First-principles data

Calculations on Se$_\text{B}$ in orthorhombic YBO$_{2}$Se (space group Cmc2$_{1}$, no. 36) (at the chemical potential limit most favorable to the defect) with r2SCAN with HSE06 band edges yield a formation energy with the Fermi level at midgap of 3.68 eV.
With r2SCAN+rVV10 with HSE06 band edges, we obtain for Se$_\text{Zn}$ in tetragonal ordered Mg$_{0.5}$Zn$_{0.5}$Se (space group I$\bar{4}$2d, no. 122) (at the chemical potential limit most favorable to the defect) (remark: further charges may be stable) a formation energy with the Fermi level at midgap of 1.75 eV.
With r2SCAN with HSE06 band edges, we obtain for Li$_\text{Ca}$ in trigonal Sr$_{2}$CaO$_{3}$ (space group P$\bar{3}$m1, no. 164) (at the chemical potential limit most favorable to the defect) a formation energy with the Fermi level at midgap of 0.27 eV.
With r2SCAN+rVV10 with HSE06 band edges, we obtain for F$_\text{Te}$ in tetragonal Ga$_{2}$TeSe$_{2}$ (space group I4$_{1}$md, no. 109) (at the chemical potential limit most favorable to the defect) a formation energy with the Fermi level at midgap of 1.99 eV.